Simulation summary

Formula  Symmetry  Method  Remark  Result  measured
CaC2As2  Pm  DFT-r2SCAN  -  cell volume per atom 17.5 Å^3/atom  -
zinc-blende InAs  F-43m  the RPA on formation and cohesion (on r2SCAN's orbitals)  from grey As  RPA-calculated E_form -0.31 eV/atom  formation enthalpy = -57.7 kJ/mol, or -0.299 eV/atom (ZnS type, 298 K)
Bi4O5S  P-1  r2SCAN+rVV10  -  theoretical density 9.03 g/cc; decomposition energy ΔE_d (compound minus competing phases) 36 meV/atom; cohesive energy E_c 3.94 eV/atom  -
Ti3Te2  I4/mmm  r2SCAN+rVV10  -  theoretical density 6.01 g/cc; decomposition energy ΔE_d (compound minus competing phases) 76 meV/atom; cohesive energy E_c 4.59 eV/atom; DOS at the Fermi level 0.68 per eV per atom  -